First-principles data

Task: estimate the HSE06 result for V_O near the interface of SiO2 on Si0.5Ge0.5(001), Si0.5Ge0.5 lattice-matched in plane to Si (0.9 Å into the Si0.5Ge0.5 from interface 1, total charge 0, reaction: Si-Si + HCl → Si-Cl + H-Si) (remark: one path at one site in one model; not checked against measurements).
Answer: energy of the initial state relative to the neutral site alone and HCl in the gas 0.83 eV, energy of the transition state relative to the neutral site alone and HCl in the gas 1.47 eV and energy of the final state relative to the neutral site alone and HCl in the gas -0.48 eV

Task: estimate the RPBE result for regular Ge–Ge bond near the Ge(001)/GeO2 interface (1.1 Å into the Ge from interface 1, total charge 0, reaction: Ge-Ge + HCl → Ge-Cl + H-Ge) (remark: one path at one site in one model; may include a change elsewhere in the stack; an end point may not be fully relaxed; not checked against measurements).
Answer: energy of the initial state relative to the neutral site alone and HCl in the gas 1.30 eV and energy of the transition state relative to the neutral site alone and HCl in the gas 3.01 eV

Q: What does HISS give for an O vacancy near the interface of SiO2 on Si0.75Ge0.25(001) strained to Si (0.9 Å into the Si0.75Ge0.25 from interface 1, total charge 0, reaction: Si-Si + HCl → Si-Cl + H-Si) (remark: one path at one site in one model; not checked against measurements)?
A: The energy of the initial state relative to the neutral site alone and HCl in the gas is 0.65 eV and the energy of the final state relative to the neutral site alone and HCl in the gas is -0.60 eV.

Task: estimate the HISS result for V_O near the m-HfO2(001)/a-SiO2 interface (6.0 Å into the amorphous SiO2 from interface 1, total charge 0, reaction: Si-Si + HCl → Si-Cl + H-Si) (remark: one path at one site in one model; the reactants have a lower arrangement; not checked against measurements).
Answer: energy of the initial state relative to the neutral site alone and HCl in the gas 0.42 eV

Q: What does HSE06 give for a normal Si-Si bond in the near-interface region of SiO2 on (001)-oriented Si (model 2) (1.9 Å into the Si from interface 1, total charge 0, reaction: Si-Si + HCl → Si-Cl + H-Si) (remark: one path at one site in one model; not checked against measurements)?
A: The energy of the initial state relative to the neutral site alone and HCl in the gas is 0.84 eV, the energy of the transition state relative to the neutral site alone and HCl in the gas is 1.75 eV and the energy of the final state relative to the neutral site alone and HCl in the gas is 0.24 eV.